First-principles data

In2Ga2P3Sb in Cmm2, neutral Ga-on-Sb antisite defect, supercell of 32 atoms by GGA-PBE → total spin magnetic moment of the cell 0.001 μB, largest local magnetic moment (spin contribution) 0.000 μB
GaAl3O6 in R3, Ge substituting for Al (site 2 of 3), 1 in 12 by GGA-PBE → total spin magnetic moment of the cell 0.925 μB, largest local magnetic moment (spin contribution) 0.316 μB
GeSi2C3 in P3m1, neutral Ge vacancy, 24-atom cell by GGA-PBE (remark: doubtful) → total spin magnetic moment of the cell 0.362 μB, largest local magnetic moment (spin contribution) 0.279 μB
α-quartz BeF2 in P3121, Ga substituting for Be, 1 in 9 by r²SCAN → total spin magnetic moment of the cell 1 μB, largest local magnetic moment (spin contribution) 0.147 μB
W3MoSe6Te2 in P3m1, Sb at the Se position (site 1 of 6), on 1 of 18 sublattice sites by r²SCAN+rVV10 (remark: doubtful) → total spin magnetic moment of the cell 0.435 μB, largest local magnetic moment (spin contribution) 0.057 μB
Ge2PBr, Te at the Br position in a sheet, on 1 of 8 sublattice sites by GGA-PBE (remark: doubtful: the moment doesn't fit the electron count, so bands are partly filled on this k-mesh) → total spin magnetic moment of the cell 0.768 μB, largest local magnetic moment (spin contribution) 0.085 μB
InAlN2 in P3m1, C at the N position (next to 4 Al), 6.25% C substitution by DFT-LDA (remark: doubtful) → total spin magnetic moment of the cell 0.996 μB
Ga5AlPAs5 in Pm, neutral As-on-Ga antisite defect (site 5 of 5), supercell of 24 atoms by PBE+D3(BJ) (remark: doubtful) → total spin magnetic moment of the cell 0.000 μB
LaYAl2O6 in R32, Zr at the Y position, on 1 of 4 sublattice sites by GGA-PBE → total spin magnetic moment of the cell 1 μB, largest local magnetic moment (spin contribution) 0.401 μB
InGa2N3 in Cm, neutral Ga vacancy (site 1 of 4), 24-atom cell by r²SCAN → total spin magnetic moment of the cell 3 μB, largest local magnetic moment (spin contribution) 0.591 μB
K5Te3 in P-1, As at the Te position (10-fold site), on 1 of 12 sublattice sites by GGA-PBE (remark: doubtful: the moment doesn't fit the electron count, so bands are partly filled on this k-mesh) → total spin magnetic moment of the cell 2 μB, largest local magnetic moment (spin contribution) 1.117 μB
WSeTe, Bi at the W position in a sheet, on 1 of 12 sublattice sites by r²SCAN → total spin magnetic moment of the cell 1 μB, largest local magnetic moment (spin contribution) 0.270 μB
ScAlO3 in R32, P at the O position (next to 2 Al and 2 Sc), on 1 of 24 sublattice sites by GGA-PBE → total spin magnetic moment of the cell 1 μB, largest local magnetic moment (spin contribution) 0.312 μB
Sb2S3 in C2/m, neutral S-on-Sb antisite (3-fold site), 30-atom cell by PBE+D3(BJ) → total spin magnetic moment of the cell 1 μB, largest local magnetic moment (spin contribution) 0.210 μB
Mg6ZnO7 in R-3m, N substituting for O (site 3 of 4), 14.3% N by GGA-PBEsol (remark: doubtful: the moment doesn't fit the electron count, so bands are partly filled on this k-mesh) → total spin magnetic moment of the cell 0.802 μB, largest local magnetic moment (spin contribution) 0.662 μB
LaYH6O6 in P-6, neutral H vacancy (site 2 of 2), supercell of 28 atoms by rVV10 → total spin magnetic moment of the cell 1 μB, largest local magnetic moment (spin contribution) 0.610 μB
Al4GeO8 in C2/m, neutral Al interstitial, 26-atom cell by DFT-LDA → total spin magnetic moment of the cell 0.997 μB, largest local magnetic moment (spin contribution) 0.123 μB
Cd4S3Te in P3m1, Sb at the S position (site 2 of 3), on 1 of 12 sublattice sites by r²SCAN+D3(BJ) (remark: doubtful: the moment doesn't fit the electron count, so bands are partly filled on this k-mesh) → total spin magnetic moment of the cell 0.546 μB, largest local magnetic moment (spin contribution) 0.094 μB
delafossite CuAlO2 in R-3m, Mg substituting for Al, under +0.8% of biaxial strain in the (0001) plane, 1 in 7 by GGA-PBEsol → total spin magnetic moment of the cell 1 μB, largest local magnetic moment (spin contribution) 0.123 μB
cubic Y2O3, Ti at the Y position (site 2 of 2), on 1 of 16 sublattice sites by GGA-PBE → total spin magnetic moment of the cell 1 μB, largest local magnetic moment (spin contribution) 0.732 μB
K5NaSb2O8 in P2, N at the O position (site 2 of 4), 12.5% N substitution by GGA-PBEsol → total spin magnetic moment of the cell 1 μB
MgCdZn4O6 in P3m1, neutral Zn vacancy (site 3 of 4), supercell of 36 atoms by GGA-PBEsol (remark: doubtful: the moment doesn't fit the electron count, so bands are partly filled on this k-mesh) → total spin magnetic moment of the cell 1.839 μB, largest local magnetic moment (spin contribution) 0.312 μB
CuAlCr4S8 in I-4m2, Cd at the Cr position, on 1 of 8 sublattice sites by DFT-LDA → total spin magnetic moment of the cell 20 μB, largest local magnetic moment (spin contribution) 3.209 μB
ZnGaPS in R3m, neutral Ga vacancy, supercell of 28 atoms by DFT-LDA (remark: doubtful: the moment doesn't fit the electron count, so bands are partly filled on this k-mesh) → total spin magnetic moment of the cell 0.710 μB, largest local magnetic moment (spin contribution) 0.069 μB
InGa2Al2Sb5 in Cm, neutral Sb-on-Ga antisite (site 1 of 2), 30-atom cell by DFT-LDA → total spin magnetic moment of the cell 0.000 μB, largest local magnetic moment (spin contribution) 0.000 μB
SiO2 in C2, Al at the Si position (site 2 of 3), on 1 of 8 sublattice sites by GGA-PBEsol → total spin magnetic moment of the cell 1 μB, largest local magnetic moment (spin contribution) 0.129 μB
CdZnP2S6 in C2, neutral P-on-S antisite defect (site 2 of 3), supercell of 30 atoms by PBE+D3(BJ) → total spin magnetic moment of the cell 0.992 μB, largest local magnetic moment (spin contribution) 0.220 μB
GeSi2N4 in I-42d, In at the Si position, 25% In substitution by DFT-LDA → total spin magnetic moment of the cell 0.989 μB, largest local magnetic moment (spin contribution) 0.085 μB
SiGe in P-3m1, neutral Ge vacancy (next to 1 Ge and 3 Si), under -1.2% of biaxial strain in the (0001) plane, 32-atom cell by GGA-PBEsol (remark: doubtful) → total spin magnetic moment of the cell 0.307 μB, largest local magnetic moment (spin contribution) 0.014 μB
AgNO2 in Imm2, neutral O vacancy, supercell of 32 atoms by r²SCAN+D3(BJ) → total spin magnetic moment of the cell 2 μB, largest local magnetic moment (spin contribution) 0.763 μB
CoC2N2S2 in C2/m, neutral N vacancy, 28-atom cell by rev-vdW-DF2 (remark: doubtful) → total spin magnetic moment of the cell 3.054 μB, largest local magnetic moment (spin contribution) 0.835 μB
MnBi2Te4 in R-3m, neutral Te vacancy (3-fold site), biaxial ε_∥ = +3% on (0001), 28 atoms/cell by rev-vdW-DF2 → total spin magnetic moment of the cell 20 μB, largest local magnetic moment (spin contribution) 4.200 μB